| Compound | Space group | System | Method | Remark | Result |
|---|---|---|---|---|---|
| gas-phase reaction Ti(MeCp)(OiPr)3 → Ti(MeCp)(OH)(OiPr)2 + propene | - | - | transition-state theory on r2SCAN-D4//PBE0-D3(BJ) | not checked against measurements | lg(k∞/s⁻¹) at T = 200 °C -12.3; lg(k∞/s⁻¹) at T = 300 °C -7.8; lg(k∞/s⁻¹) at T = 400 °C -4.7 |
| one excess H2O in molecular or dissociated (2 OH) form in a-InGaZnO (In/Ga/Zn = 3/2/1) | - | at a site beside a void where it rests at charge 0 as two hydroxyls, with O bonded to In at 2.19 Å, In at 2.27 Å, In at 2.38 Å, and O bonded to Ga at 1.96 Å, Ga at 2.02 Å, Fermi level at the conduction band minimum, against water vapour | DD-PBE0 | a learned potential made the glass; not checked against measurements, and a related check on crystals missed; without dispersion; one site in one model | E_form, charge state 0 -0.25 eV |
| Zn(OAc) → Zn + OAc (gas phase) | - | - | CCSD(T)//ωB97X-D3(BJ) | not checked against measurements | bond strength (BDE, 0 K) 2.24 eV |
| Si(100)-(2×1), with one OH and one H on each dimer, and every OH on the same side of the row | - | band of the C-H stretch of CH2 bonded to C and N (the lower in wavenumber of 2 such; one mode per cell) at the reacting site after the step O-H* + Hf(NEtMe)4 → O-Hf(NEtMe)3* + HNEtMe, 1.2 nm² cell | rev-vdW-DF2 | not checked against measurements; the product may have lower forms | out-of-plane IR intensity per cell 8.0 km/mol |
| cubic diamond (carbon) | - | nitrogen interstitial, charge +1, C2 but nearly C2v symmetry, local vibrational mode: the 3rd highest of 3 | HSE06 at r2SCAN's lattice | - | wave number within the harmonic approximation 1439 cm^-1 |
| aqueous cleavage of the Si-H bond of Si(SiH3)3-H (a cluster model of silicon) by HF with HCl | - | with 3 extra waters treated explicitly, 1 mol L⁻¹ preassembled etchant, direct pathway involving no adduct | LC-ωPBE-D3(BJ)/SMD//B3LYP-D4 | this method missed its lab check; the change with temperature is unreliable | log10 of the pseudo-first-order Eyring rate constant per bond in s⁻¹ at 80 °C and 1 mol/L preassociated etchant -3.1 |
| free-standing (110) slab of polar orthorhombic (Pca21) ZrO2 with 8 cation layers | - | polarization along c, HCl adsorbed on both sides, 1 per side per 37 Å² surface cell | r2SCAN+rVV10 | not checked against measurements | layer-averaged cation Bader charge (cation layer 1 from the surface, mean of top and bottom) 2.64 e; layer-averaged cation Bader charge (cation layer 2 from the surface, mean of top and bottom) 2.68 e; layer-averaged cation Bader charge (cation layer 3 from the surface, mean of top and bottom) 2.68 e; layer-averaged cation Bader charge (cation layer 4 from the surface, mean of top and bottom) 2.68 e |
| perovskite SrTiO3 with 4 Sr replaced by Ba in a supercell of 8 formula units | - | one quasi-random cell, (111) film at +2% biaxial strain, space group Cc, pseudocubic axes a ≤ b ≤ c | PBEsol on r2SCAN+rVV10 geometries | not checked against measurements; for one orientation of the dopants | average BEC of Ti along a 6.16 e; mean Ti BEC along b 6.18 e; mean Z*_cc(Ti) 6.18 e; average BEC of O along a -2.95 e; mean O BEC along b -2.95 e; mean Z*_cc(O) -2.95 e |
| XeF2 adsorbed on amorphous Si3N4 (NH2: 4.3 nm⁻², NH: 4.3 nm⁻²) | - | adsorbed without dissociation, 0.86/nm² | r2SCAN+rVV10 | not checked against measurements; one small patch, and a learned potential made the glass; the surface is metastable, as it has a lower form; at best metastable, as a reacted form is lower in r2SCAN+rVV10 | adsorption energy, defined as E(adsorbate/surface) − E(surface) − E(free adsorbate) -0.50 eV |
| a-InGaZnO4 cooled at a rate of 270 × 10¹² K/s | - | O atom (bonded to 1 In and 2 Ga; 2.93 Å from the defect) at interstitial H (charge -1; as H on metal; nearest metals Zn at 1.6 Å, In at 2.1 Å, Ga at 2.3 Å, Ga at 2.9 Å and Ga at 3.0 Å) | HSE06 on r2SCAN geometries | such values missed their lab check; a learned potential made the glass; usually not the lowest form at this charge | ¹⁷O quadrupolar coupling constant C_Q 4.73 MHz |
| Al_Ga+F near the a-SiO2/a-InGaZnO4 interface (model 2) | - | at a depth of 2.3 Å in amorphous InGaZnO4 from interface 1 | HISS | one site in one model; a metastable level in HSE06; the glass itself may hold the carrier; the passivant doesn't stay bonded at the defect; the same calculation in HSE06 missed its lab check | E(0/-1) − E_V, with E_V of amorphous InGaZnO4 0.79 eV |
| gas-phase reaction GeH3(CF3) → GeH2 + CHF3 | - | - | r2SCAN-D4//PBE0-D3(BJ) | not checked against measurements | ΔH_298K for the reaction 135.2 kJ/mol |
| isolated neutral Tc–Pt atom pair | - | lowest state found, classical two-body scattering using the repulsive portion of V(R), COM collision energy | scalar-relativistic ωB97M-V | not checked against measurements | σ_m at 100 eV 4.93 Å²; σ_m at 300 eV 3.35 Å²; σ_m at 1000 eV 2.01 Å²; σ_m at 3000 eV 1.13 Å² |
| Ru2Al3 | I4/mmm | Ru on Al's site, the 2a Al site | r²SCAN | - | defect relaxation volume (245-site supercell) 2.0 Å3; d_min(defect–Ru) 2.65 angstrom; Bader charge on the Ru point-defect atom -0.02 e; μ_Ru of the defect atom (local, > 0 if aligned with the cell moment) 1.48 Bohr magnetons |
| α-quartz SiO2(0001) after exchange of 1.4 O/nm² for F at a F:O ratio of 2:1, starting from the bare siloxane termination | - | removal of one surface atom as SiF4(g), 1.44 nm² supercell | rev-vdW-DF2//r2SCAN+rVV10 | not checked against measurements; an upper bound | lowest removal energy found among the sites, with any ligands supplied by the surface 4.79 eV |
| reaction Ti(N(CH3)2)3(Cp)* + H* → Ti(N(CH3)2)3* + CpH* on Al-terminated Al3Ti(110) | - | - | rev-vdW-DF2 | this method puts whole depositions too far uphill | surface reaction energy ΔE, each adsorbate in its own cell -0.77 eV |
| Ca1 Cu2 Ge2 | #139 | - | r²SCAN | not checked against measurements | ballistic-limit conductance per cross-sectional area, current crossing the (001) plane 0.691 ×10¹⁵ S/m²; ballistic-limit conductance per cross-sectional area, current crossing the (100) plane 0.541 ×10¹⁵ S/m²; ballistic-limit conductance per cross-sectional area, current crossing the (110) plane 0.541 ×10¹⁵ S/m²; ballistic-limit conductance per cross-sectional area, current crossing the (101) plane 0.573 ×10¹⁵ S/m²; ballistic-limit conductance per cross-sectional area, current crossing the (111) plane 0.555 ×10¹⁵ S/m²; ⟨G/A⟩ in the ballistic limit, averaged over all plane normals 0.600 ×10¹⁵ S/m² |
| Mo(110) (clean surface) | - | surface Mo atom (bonded to 10 Mo, and to 2 C and N of the adsorbate; 0.1 Å below the adsorbate-free surface's top heavy atom) beside intact adsorbed benzotriazole, 0.89 nm⁻² coverage | r2SCAN+rVV10 | - | d_min(Mo–Mo) 2.61 angstrom; largest bond length d(Mo–Mo) 3.23 angstrom; shortest Mo–C bond length to the adsorbate 2.19 angstrom; d_max(Mo–C) to the adsorbate 2.47 angstrom; distance from surface Mo to the bonded N atom of the adsorbate 2.30 angstrom |
| ZnI2 adsorbed on Cu(111) | - | - | detailed balance with unit sticking on r2SCAN+rVV10//rev-vdW-DF2 | the same calculation in rev-vdW-DF2 missed its lab check on binding energies; an adsorbate has partly split; close to its periodic image, so may depend on the cell's size; some starts fell apart, so it may be short-lived | lg(k_des/s⁻¹) at T = 200 °C -8.5; lg(k_des/s⁻¹) at T = 300 °C -4.4; lg(k_des/s⁻¹) at T = 400 °C -1.5 |
| hydroxylated monoclinic HfO2 (-111) facet with 2.3 terminal OH and 2.3 μ-OH groups per nm² | - | Hf atom (bonded to 4 O, and to 2 O of the surface) of intact adsorbed Hf(OMe)4, 0.76 nm⁻² coverage | r2SCAN ΔSCF on r2SCAN+rVV10 geometries | its lab check passed, but had no case like this; its calibration, in a metal, may not carry over; a bond of the surface opens; less sure for a transition metal in a compound | hafnium 4f7/2 ionisation energy referred to the adsorbate-free surface's vacuum level after calibration against a single measured line 21.43 eV |
| regular O site near the interface between amorphous In2O3 and amorphous HfO2 on top of it | - | 0.6 Å into the amorphous In2O3 from interface 1, total charge +1, reaction: O-H → H on another O, sought towards the channel's middle | HISS + transition-state theory with a kT/h prefactor | one path at one site in one model; not checked against measurements | log10 of the ZPE-corrected forward rate constant in s⁻¹ at 125 °C 7.9; log10 of the ZPE-corrected forward rate constant in s⁻¹ at 400 °C 10.2; log10 of the ZPE-corrected reverse rate constant in s⁻¹ at 125 °C 6.0; log10 of the ZPE-corrected reverse rate constant in s⁻¹ at 400 °C 9.1 |
| reaction AlH3(N(CH3)3)* → AlH3* + N(CH3)3* on Al/Sc-terminated Al3Sc(111) precovered with 10.3 Sc per nm² | - | supercell area of 1.16 nm² | RPBE//rev-vdW-DF2 | further bonds break past the saddle | transition-state energy referenced to the vapor-phase reactant -1.36 eV |
| gas-phase dissociation SiH2Ph → SiH2 + Ph | - | - | PBE0-D3(BJ)//ωB97X-D3(BJ) | not checked against measurements | bond strength (BDE, 0 K) 3.40 eV |
| amorphous 1:3:2 indium-gallium-zinc oxide | - | O atom (bonded to 1 In and 2 Ga; 3.94 Å from the defect) at an O vacancy (charge 0; the missing O was bonded to 1 Ga and 3 Zn; nearest metals Zn at 1.4 Å, Ga at 1.6 Å, Zn at 2.0 Å, Zn at 2.0 Å and Ga at 3.1 Å) | HSE06 on r2SCAN geometries | such values missed their lab check; a learned potential made the glass | ¹⁷O quadrupolar coupling constant C_Q 5.78 MHz |